Formula; Space group; System; Method; Remark; Result
bixbyite In2O3; Ia-3; N on O's site next to Ti on In's site, charge +3, spin 1/2, on the In site with 6 O at a mean 2.19 Å, about C1 symmetry; r²SCAN on HSE06 geometries; -; "net spin on all the In atoms 0.03 electrons; net spin on all the N atoms 0.63 electrons; net spin on all the O atoms 0.36 electrons; net spin on all the Ti atoms -0.02 electrons"
zinc-blende InP; F-43m; In on P's site, charge +3, spin 1/2, about Cs symmetry; HSE06 hybrid DFT; this charge is never the stable one; "net spin on all the In atoms 0.64 electrons; net spin on all the P atoms 0.36 electrons"